Simulation summary

At the DFT-PBEsol level, Mo₅NbW₂ (C2/m) shows a room-temperature resistivity of 4.6 μΩ·cm. According to PET-OMat-S (machine-learned potential), GaHf₂N (P6₃/mmc) (+1.5% uniaxial strain along [1-100]) has a V/N of 15.7 Å³/atom.